| Formula | Symmetry | System | Theory | Remark | Result |
|---|---|---|---|---|---|
| NiCoSi$_{2}$ | No. 26 | (010) slab, d$_{slab}$ = 5.8 Å | PBEsol | - | density of states within about 0.2 eV of the Fermi level 0.755 states/eV per atom |
| Al$_{3}$Cu$_{4}$ | No. 12 | (100) slab, d$_{slab}$ = 8.4 Å | PW91 | - | density of states within about 0.2 eV of the Fermi level 0.308 states/eV per atom |
| FeAl (iron monoaluminide) | No. 221 | (110) slab, d$_{slab}$ = 10.2 Å | PBE+rVV10L | - | density of states within about 0.2 eV of the Fermi level 1.018 states/eV per atom; spin polarisation near the Fermi level -55.86 %; largest spin moment on one atom 1.988 μB |
| AlCuTi$_{2}$ | No. 47 | (110) slab, d$_{slab}$ = 6.9 Å | LDA | - | density of states within about 0.2 eV of the Fermi level 1.184 states/eV per atom |
| Ce$_{2}$O$_{2}$Te (cerium oxytelluride) | No. 139 | (101) slab, d$_{slab}$ = 3.9 Å | PBE+D3(BJ) | - | density of states within about 0.2 eV of the Fermi level 2.511 states/eV per atom; spin polarisation near the Fermi level 99.93 %; largest spin moment on one atom 0.930 μB |
| rock-salt nickel monoxide | - | (110) slab, d$_{slab}$ = 7.3 Å | PBEsol | not the ground state; doubtful | density of states within about 0.2 eV of the Fermi level 0.747 states/eV per atom; spin polarisation near the Fermi level -16.62 %; largest spin moment on one atom 1.132 μB |
| PbGeCTe | R3m | - | LDA | - | density of states within about 0.2 eV of the Fermi level 0.239 states/eV per atom; mean Fermi velocity 12.47 10⁵ m/s |
| AgSr$_{2}$O$_{4}$ | No. 139 | - | PBE | doubtful | density of states within about 0.2 eV of the Fermi level 0.167 states/eV per atom |
| hcp metallic silver | - | (0001) slab, d$_{slab}$ = 14.4 Å | PBEsol | - | density of states within about 0.2 eV of the Fermi level 0.307 states/eV per atom |
| NiPdGeSi | No. 26 | (010) slab, d$_{slab}$ = 5.9 Å | LDA | - | density of states within about 0.2 eV of the Fermi level 0.540 states/eV per atom |
| TaB | - | (001) film, about 8 Å thick, with W for the outermost Ta | BLYP | - | density of states within about 0.2 eV of the Fermi level 0.582 states/eV per atom |
| face-centered cubic palladium | - | - | PBE | - | density of states within about 0.2 eV of the Fermi level 2.128 states/eV per atom; mean Fermi velocity 2.930 10⁵ m/s |
| GaLiAu | No. 216 | - | r2SCAN | - | density of states within about 0.2 eV of the Fermi level 0.416 states/eV per atom; mean Fermi velocity 9.046 10⁵ m/s |
| NaTh3 | Pm-3m | (111) surface, 14.3 Å film | r2SCAN | doubtful | density of states within about 0.2 eV of the Fermi level 1.294 states/eV per atom |
| fluorite-type lutetium dihydride | No. 225 | (110) slab, d$_{slab}$ = 8.8 Å | LDA | - | density of states within about 0.2 eV of the Fermi level 0.244 states/eV per atom |
| SnMnGe | No. 129 | - | LDA | not the ground state | density of states within about 0.2 eV of the Fermi level 0.960 states/eV per atom; spin polarisation near the Fermi level -38.27 %; largest spin moment on one atom 2.595 μB |
| TiAl | P-6m2 | (11-20) surface, 8.5 Å film | PBE | - | density of states within about 0.2 eV of the Fermi level 0.885 states/eV per atom |
| MoWSi$_{4}$ | No. 65 | (010) slab, d$_{slab}$ = 7.8 Å | PBEsol | - | density of states within about 0.2 eV of the Fermi level 0.506 states/eV per atom |
| SnMn$_{3}$ | No. 194 | (0001) slab, d$_{slab}$ = 8.5 Å | PBE | - | density of states within about 0.2 eV of the Fermi level 1.052 states/eV per atom; spin polarisation near the Fermi level -5.57 %; largest spin moment on one atom 2.701 μB |
| Ag$_{2}$Sc | No. 139 | (100) slab, d$_{slab}$ = 8.9 Å | PBEsol | - | density of states within about 0.2 eV of the Fermi level 0.730 states/eV per atom |
| orthorhombic ruthenium diboride | - | (100) slab, d$_{slab}$ = 7.1 Å | LDA | - | density of states within about 0.2 eV of the Fermi level 0.287 states/eV per atom |
| CoNiAsSb | P3m1 | (11-20) surface, 7.4 Å film | PBEsol | - | density of states within about 0.2 eV of the Fermi level 0.773 states/eV per atom |
| Fe4Co | R-3m | - | PBEsol | doubtful | density of states within about 0.2 eV of the Fermi level 1.655 states/eV per atom |
| NiCoRu | No. 11 | (100) slab, d$_{slab}$ = 8.7 Å | r2SCAN+rVV10 | - | density of states within about 0.2 eV of the Fermi level 1.120 states/eV per atom; spin polarisation near the Fermi level -26.51 %; largest spin moment on one atom 2.031 μB |